DFT results

Within PBEsol, orthorhombic RuMo2Nb3 in Cmmm, orthorhombic is found to have a ΔHf of -0.20 eV atom⁻¹.